Calculated properties

When the lithium chromium hydride Li3CrH5 (P4/mbm) is calculated with r²SCAN, the maximum local magnetic moment is 1.48 Bohr magnetons, the magnetic polarization J is 0.00 T, the absolute spin polarisation at the Fermi level is 0.0 % and the min(E_non-FM) − EFM is -1 meV per magnetic atom.
When Br2CoPtS2 (P-3m1) is calculated with r²SCAN+rVV10, the ρ is 6.16 g cm⁻³, the energy relative to competing phases is 18 meV per atom and the cohesive energy per atom is 3.89 eV/atom.
We ran r²SCAN+U+rVV10 on the rubidium cobalt oxide RbCoO2 (I-42d) and found that its ρ is 4.66 g cm⁻³ and its energy relative to competing phases is -15 meV per atom. Experiment gives RbCoO2 (orthorhombic, Pbca) a density of 4.46 g/cm³ (powder, directly measured, not X-ray density).
When the lithium aluminum oxide LiAlO2 (C2/m) is calculated with r²SCAN, the bulk modulus B0 is 172 GPa.
We ran r²SCAN+rVV10, at 0 K, by one route on HNaO3Si (P1) and found that its spontaneous polarization is 13.8 μC/cm2.
When the nickel iron fluoride NiFe2F6 (C2/m) is calculated with r²SCAN+U, the ρ is 4.53 g cm⁻³ and the energy relative to competing phases is 56 meV per atom.
We ran HSE06 on KN3Si2 (P21/c) and found that its calculated min. direct gap is 4.51 eV.
When IrLuO6Te (P312) is calculated with HSE06, the ΔEf is -1.70 eV/atom.
We ran r²SCAN on intermetallic Eu2IrPtSn4 (Amm2) and found that its ρ is 10.22 g cm⁻³, its energy relative to competing phases is 2 meV per atom, its cohesive energy per atom is 4.51 eV/atom and its density of states at the Fermi level is 0.49 per eV per atom.
We ran HSEsol on Cs2Pd3Se5 (R-3m) and found that its calculated band gap is 1.60 eV.
We ran r²SCAN on the manganese sulfide Mn3S4 (P-1) and found that its ρ is 3.80 g cm⁻³, its energy relative to competing phases is 21 meV per atom and its cohesive energy per atom is 4.03 eV/atom.
When the manganese titanium oxide MnTiO4 (C2/m) is calculated with r²SCAN+U, the net magnetization is 0.00 Bohr magnetons per atom.
We ran HSE06 on Be3F2H4 (C2) and found that its net magnetization is 0.00 Bohr magnetons per atom.
We ran PBE on the chromium fluoride CrF3 (R-3c) and found that its average volume per atom is 12.6 Å3/atom.
When Na4Co3O8 (P4132) is calculated with r²SCAN+U (remark: the magnetic order is undecided), the maximum local magnetic moment is 1.05 Bohr magnetons, the magnetic polarization J is 0.00 T and the min(E_non-FM) − EFM is -11 meV per magnetic atom.
When TiV2GeB4 (P-6m2) is calculated with r²SCAN, the modulus of rigidity (G) is 167 GPa and the Young's modulus (Y) is 403 GPa.
When Ca2Mg4As3P (P3m1) is calculated with r²SCAN+rVV10, the ΔEf is -1.14 eV/atom.
We ran r²SCAN on the niobium nickel rhodium boride Nb3Ni12Rh8B6 (Fm-3m) and found that its average volume per atom is 11.2 Å3/atom.
We ran r²SCAN on the nickel arsenide NiAs2 (C2/c) and found that its net magnetization is 0.00 Bohr magnetons per atom.
When antifluorite K2Te is calculated with PBE, the ΔEf is -1.04 eV/atom.
When the barium iron oxide Ba4Fe4O9 (Fmmm) is calculated with r²SCAN, the maximum local magnetic moment is 3.79 Bohr magnetons, the magnetic polarization J is 0.00 T and the min(E_non-FM) − EFM is -237 meV per magnetic atom.
When AsB2BiO6 (P21) is calculated with HSE06, of the electrons alone, at long wavelengths, the index of refraction (n) is 1.470 and the n_max − n_min is 0.010.
When intermetallic GdAg2 (Imma) is calculated with r²SCAN, the modulus of rigidity (G) is 20 GPa and the Young's modulus (Y) is 54 GPa.
We ran HSE06 on wurtzite InSb (P63mc) and found that its calculated min. direct gap is 0.37 eV. In experiments on InSb (ZnS type, F-43m), the band gap is 0.17 eV (298 K).